{"formula": "bimolecular gas-phase exchange SiH2I2 + SiH(CH3)3 → SiH3I + SiI(CH3)3", "xc": "ωB97M-V//ωB97X-D3(BJ)", "remark": "not checked against measurements; part of the path wasn't followed, so the barrier may be higher", "ΔH‡(298 K) relative to separated reactants on the singlet surface [kJ mol⁻¹]": 132.9}